DFT results

r2SCAN+U run on AuV2O6 in #2 finished: avg. Bader vol. (Au) = 18.2 Å3, avg. Bader vol. (V) = 7.2 Å3, avg. Bader vol. (O) = 14.8 Å3
r2SCAN run on Fe3Pd4Cu in P4/mmm finished: avg. Bader vol. (Fe) = 11.0 Å3, avg. Bader vol. (Pd) = 16.1 Å3, avg. Bader vol. (Cu) = 11.2 Å3